{"formula": "V-for-Si substitution in the near-interface region of SiO2 on polar-oriented 4H-SiC", "case": "C-coordinated site (CN = 4) in 4H-SiC, d = 1.3 Å from interface 2, (000-1) C face in contact with SiO2", "xc": "HSE06 hybrid DFT", "remark": "one site in one model", "(0/-1) charge transition level above the VBM of amorphous SiO2 [eV]": 4.54, "thermodynamic transition level (0/-1), energy below the conduction band minimum of amorphous SiO2 [eV]": 2.93}